First-principles data

cerium mercury nitride (CeHgN<sub>2</sub>) (R-3m, No. 166), temperature: 300 / Boltzmann equation in PET-OMat, on a structure that the potential relaxed and DFT didn't / mean phonon thermal conductivity κ<sub>ph</sub> at 300 K from the Peierls-Boltzmann equation with a learned interatomic potential: 14.57 W/(m·K) / largest principal value of the lattice thermal conductivity tensor at 300 K (machine learning interatomic potential, phonon BTE): 21.19 W/(m·K) / κ<sub>L</sub> along the lowest-κ direction at 300 K (MLIP, BTE): 11.26 W/(m·K) / κ<sub>ph</sub> anisotropy ratio (max/min, 300 K, MLFF + BTE): 1.88 / directionally averaged lattice thermal conductivity κ<sub>L</sub> of the isotopically pure crystal at 300 K from the phonon BTE with an ML potential: 14.69 W/(m·K) / mean ratio of phonon linewidth to phonon frequency at 300 K from the Boltzmann equation with MLIP force constants: 2.8 %